a-InGaZnO4 at a low density of 4.75 g/cm³, In atom (bonded to 5 O; 3.93 Å from the defect) at an O vacancy holding two H (charge 0; as two H on metals; the missing O was bonded to 2 In, 1 Ga and 1 Zn; nearest metals Zn at 2.0 Å, Ga at 2.4 Å, In at 2.5 Å, In at 2.5 Å and Ga at 3.3 Å) | r2SCAN meta-GGA (remark: not checked against measurements; a learned potential made the glass; with the core hole its sign may differ) | In 1s binding energy shift in the initial-state approximation, relative to the In mean in the pristine film 0.22 eV | initial-state In 1s core-level binding energy shift relative to the same atom in the defect-free structure 0.06 eV
amorphous mixed oxide of indium, gallium and zinc in the atomic proportions 2:1:1, In atom (bonded to 5 O and 1 H; to 6 O without the defect; 2.09 Å from the defect) at an O vacancy holding two H (charge 0; as two H on metals; the missing O was bonded to 4 In; nearest metals In at 1.9 Å, In at 2.4 Å, In at 2.6 Å, In at 3.5 Å and In at 3.6 Å) | r2SCAN meta-GGA (remark: not checked against measurements; a learned potential made the glass; includes a lasting rearrangement of the glass; with the core hole its sign may differ) | In 1s binding energy shift in the initial-state approximation, relative to the In mean in the pristine film 0.38 eV | initial-state In 1s core-level binding energy shift relative to the same atom in the defect-free structure 0.20 eV
amorphous In-Ga-Zn oxide (In:Ga:Zn = 2:1:3), In atom (with a share of the trapped electrons; neighbours O at 2.16, 2.17, 2.23, 2.28 and 2.31 Å; nearest metal Ga at 2.87 Å; 2.14 Å from the defect) at an O vacancy (charge 0; the missing O was bonded to 2 In, 1 Ga and 1 Zn; nearest metals Ga at 1.7 Å, In at 2.1 Å, In at 2.4 Å, Zn at 2.7 Å and Zn at 2.9 Å) | r2SCAN meta-GGA (remark: not checked against measurements; a learned potential made the glass; it may ionize in a larger cell; with the core hole its sign may differ) | In 1s binding energy shift in the initial-state approximation, relative to the In mean in the pristine film -0.07 eV | initial-state In 1s core-level binding energy shift relative to the same atom in the defect-free structure 0.26 eV
a-InGaO (In:Ga = 1:2), In atom (bonded to 5 O; to 6 O without the defect; 2.59 Å from the defect) at interstitial H (charge -1; as a hydroxyl; nearest metals In at 2.6 Å, In at 2.8 Å, Ga at 2.9 Å, Ga at 3.0 Å and Ga at 3.4 Å) | r2SCAN meta-GGA (remark: not checked against measurements; a learned potential made the glass; metals trap two of the electrons, and in HSE06 such forms are almost never as stable as charge +1; without the cell's charged background, about 0.2 eV higher per unit of positive charge; with the core hole its sign may differ) | In 1s binding energy shift in the initial-state approximation, relative to the In mean in the pristine film 0.10 eV | initial-state In 1s core-level binding energy shift relative to the same atom in the defect-free structure -0.41 eV